Calculated properties

CdZnO2 [P3m1] by DFT-PBEsol → E_f -1.2 eV per atom
GeSnO4 [Cmmm] by DFT-PBEsol → E_f -1.7 eV per atom
InAl2PAs2 [Cm, #8] by DFT-PBEsol → E_f -0.4 eV per atom
K3Ca2Cl7 [I4/mmm, #139] by MACE-MPA-0 (machine-learned potential) → E_f -2.3 eV per atom
ordered Hf0.6Zr0.4S0.6Se1.4 [P3m1, #156] by MACE-MPA-0+D3(BJ) (machine-learned potential) → E_f -1.5 eV per atom
ordered In0.25Ga0.5Al0.25Sb [P1, #1], 67% unlike-species pairs, P1 ordering by DFT-PBEsol → E_f -0.1 eV per atom
WMoTe4 [Pmmn] by rVV10 → E_f -0.1 eV per atom
Zr4AlC3 [P63/mmc, #194] by MACE-MPA-0 (machine-learned potential) → E_f -0.8 eV per atom
Ta2MoCN2 [P-6m2, #187] by DFT-r2SCAN → E_f -0.8 eV per atom
HfSnO4 [I41/a, #88] by LAK (remark: doubtful: it includes the strain energy of another functional's geometry) → E_f -2.9 eV per atom
Cu3Cd3P4 [P-43m, #215] by DFT-PBEsol → E_f 0.1 eV per atom
Ni2CuSn [Amm2] by PET-OMat-S (machine-learned potential) → E_f -0.1 eV per atom
ordered In0.5Ga0.5As0.75Sb0.25 [Pm, #6] by DFT-PBEsol → E_f -0.2 eV per atom
ordered KCuSe0.5Te0.5 [P4mm, #99] by DFT-PBEsol → E_f -0.5 eV per atom
TiTaCu6 [Pmm2, #25] by DFT-PBEsol → E_f 0.0 eV per atom
VSeTe [P-3m1, #164] by DFT (LDA) (remark: doubtful: it includes the strain energy of another functional's geometry) → E_f -0.5 eV per atom
SnSi2Ge3 [Cc, #9] by rSCAN (remark: doubtful: it includes the strain energy of another functional's geometry) → E_f 0.0 eV per atom
Sr2SnZrO6 [Pmm2, #25] by SevenNet-0 (machine-learned potential) → E_f -2.7 eV per atom
PbCdS2 [Pmn21, #31] by DFT-PBEsol (remark: doubtful: it includes the strain energy of another functional's geometry) → E_f -0.5 eV per atom
ordered InTe0.5Se0.25S0.25 [P3m1, #156] by DFT (LDA) → E_f -0.4 eV per atom
ordered Hf0.25Zr0.5Ti0.25Se2 [P-42m, #111] by MACE-MPA-0 (machine-learned potential) → E_f -1.0 eV per atom
ZrSnS4 [Imma, #74] by DFT-PBE → E_f -0.9 eV per atom
ordered Ta0.5Nb0.5P [R-3m, #166] by WC (remark: doubtful: it includes the strain energy of another functional's geometry) → E_f -0.6 eV per atom
Ba3Ti2NbO9 [Cmmm, #65] by optB88-vdW (remark: doubtful: it includes the strain energy of another functional's geometry) → E_f -3.4 eV per atom
Ni3TlTe3 [P63/m, #176] by TPSS (remark: doubtful: it includes the strain energy of another functional's geometry) → E_f -0.2 eV per atom
CaCu2SnSe4 [I-4, #82] by PBE+D3 → E_f -0.6 eV per atom
Mn2Ni3Sb [P-3m1, #164] by DFT-PBE → E_f -0.1 eV per atom
YScN2 [P4/mmm] by LAK → E_f -1.9 eV per atom
A15 Ti3Au by DFT-PBEsol → E_f -0.4 eV per atom
Nb2CN [Imma, #74] by DFT-PBE → E_f -0.8 eV per atom
ordered Ba0.5Ca0.5ZrO3 [Cmcm, #63] by MACE-MPA-0 (machine-learned potential) → E_f -3.4 eV per atom
ordered In0.8Ga0.2As0.4Sb0.6 [R3m, #160] by DFT-PBEsol → E_f -0.1 eV per atom